First-principles data

crystal & symmetry & system & theory & remark & result \\
\hline
gaseous GeF2 & - & name: difluorogermylene & binary-encounter-Bethe (BEB) theory on Hartree-Fock orbitals with an ωB97M-V threshold & not checked against measurements & electron-impact ionization rate coefficient (Maxwellian electrons, kT = 2 eV) 3.8e-17 m³/s; electron-impact ionization rate coefficient (Maxwellian electrons, kT = 3 eV) 4.2e-16 m³/s; electron-impact ionization rate coefficient (Maxwellian electrons, kT = 5 eV) 3.6e-15 m³/s; electron-impact ionization rate coefficient (Maxwellian electrons, kT = 10 eV) 2.3e-14 m³/s \\
ruthenium aluminide & Pm$\bar{3}$m, cubic & vanadium on a ruthenium site at an antiphase domain boundary lying on (112), R = 1/2[11$\bar{1}$], after in-plane sliding away from the ideal structure & r²SCAN & not checked against measurements; the guest's magnetic state differs between sites & segregation energy (on the site nearest the fault plane, negative if bound) -1.250 eV \\
the gas-phase reaction Ge(MeCp)2 → Ge(MeCp) + MeCp & - & - & PBE0-D3(BJ) & not checked against measurements & bond dissociation enthalpy at 298 K 257.7 kJ/mol; reaction entropy at 298 K and 1 bar 196 J/(mol K) \\
a-SiO$_{2}$ slab with 4.1 surface OH per nm² & - & reaction [C2F3O2]* + MoO2Cl2 → Cl* + [C2F3O2]MoO2Cl at a full inhibitor layer of CF3COOH (bound by CF3COOH + OH* → C2O2F3* + H2O; 3.4 per nm²), less one molecule per cell,, lateral cell area: 1.45 nm² & rev-vdW-DF2//r2SCAN+rVV10 & not checked against measurements; an unconfirmed saddle; one patch of a glass that a learned potential made; the slab has a lower form & transition-state energy (relative to the separated reactants) 0.92 eV; activation barrier (from the adsorbed state) 1.48 eV \\
amorphous In-Ga-Zn oxide (In:Ga:Zn = 3:1:2) & - & Zn atom (bonded to 4 O; 3.24 Å from the defect) at interstitial H (charge +1; as a hydroxyl; nearest metals Zn at 2.3 Å, Zn at 2.5 Å, Zn at 2.5 Å, In at 2.6 Å and In at 2.7 Å) & HSE06 on r2SCAN geometries & such values missed their lab check; a learned potential made the glass & quadrupole coupling C_Q of ⁶⁷Zn -15.6 MHz \\
absorbed moisture (a single H2O, molecular or as two -OH groups) in amorphous indium-gallium-zinc oxide with a metal atom ratio of 2:1:2 & - & at a site beside a void where it rests at charge 0 as two hydroxyls, with O bonded to In at 2.10 Å, In at 2.12 Å, and O bonded to Zn at 2.06 Å, Zn at 2.16 Å, In at 2.32 Å & DD-PBE0 & a learned potential made the glass; not checked against measurements, and a related check on crystals missed; one site in one model; includes a lasting rearrangement of the glass & energy as two hydroxyls less that as the whole molecule -0.74 eV \\
H-terminated Si(100)-(2×1), one H per surface dimer atom & - & reaction PH3 → PH2* + H* (opening one of the surface's Si-Si bonds), 1.18 nm² slab cell, gas phase at 10 Pa & transition-state theory on ωB97M-V//r2SCAN+rVV10 & r2SCAN+rVV10 missed its lab check on sticking probabilities; the product can fall back, so it assumes a further step that takes 1 s & log10 of the net rate per site in s⁻¹, ignoring competing reactions (150 °C) -17.4; log10 of the net rate per site in s⁻¹, ignoring competing reactions (250 °C) -13.9; log10 of the net rate per site in s⁻¹, ignoring competing reactions (350 °C) -11.4; log10 of the net rate per site in s⁻¹, ignoring competing reactions (450 °C) -9.6 \\
*CCH$_{2}$CH$_{2}$C + *O → *CCH$_{2}$CHC + *OH on Ru(0001) & - & - & rev-vdW-DF2 & not checked against measurements & reaction energy (each species adsorbed separately) 0.52 eV \\